First-principles data

4H-SiC in P63mc, Mg on Si's site, 4H polytype, charge -1, nearly C3v symmetry by RPBE at r²SCAN's lattice → average distance between the defect Mg and its 3 neighbouring C atoms in a supercell of 96 lattice sites sampled at a single k-point 2.079 Å
bare TiN(100), Cl atom (in Cl4Ta; bonded to Ta, and to Ti of the surface; one of 4 alike) of the adsorbed product of the step TaCl5 → TaCl4* + Cl*, coverage 0.86 per nm² by r²SCAN on r²SCAN+rVV10 geometries (remark: the product may have lower forms) → net Bader charge of the chlorine atom in the ground state -0.65 e, Bader charge on core-ionised Cl, counting the hole's positive charge -0.06 e, extra electrons in the adsorbate's Bader volumes with the core hole relative to the ground state (overestimate of charge transfer) 0.74, full span of initial-state Cl 2p3/2 XPS shifts within the set of like atoms (highest − lowest) 0.10 eV